Calculated properties

Li2PbO2 [C2/c] | HSE | theoretical least direct gap 3.23 eV
LuHO (lutetium hydride oxide) [P4/nmm] | vdW-DF-cx | volume 13 Å³ per atom